Calculated properties

* NbTi₂SbTe₅ (Cm): r2SCAN+D4 energy of formation -0.60 eV per atom
* Mn₂MgAs₂ (P4̄m2): r2SCAN net moment 0.00 μB per atom
* KAlTiO4 (R3): r2SCANh energy of formation -3.06 eV per atom
* Ta₂NaRbO₆ (Fm3̄m): r2SCAN energy of formation -2.84 eV per atom
* KFePdF6 (Pmna): r2SCANh largest atomic moment 4.04 μB, magnetisation 0.00 T, lead of parallel spins over the best other order -130 meV per magnetic atom
* K₂H₃F₅ (C2): r2SCAN net moment 0.00 μB per atom
* T2-Al₂MgC₂ (P3̄m1): HSE06 calculated least direct gap 3.84 eV, density 3.00 g/cm³, energy above competing phases -13 meV/atom
* Al₂BaSiTe₆ (P1): HSEsol volume 33.0 Å³ per atom